Computed values

SevenNet-0 (machine-learned potential) gives GeSi2O6 [C222] an atomic volume of 14.9 Å^3/atom.
GFN1-xTB (tight binding) gives AlGa3O6 [Cm] (+2% biaxial strain in the (010) plane) an atomic volume of 11.4 Å^3/atom.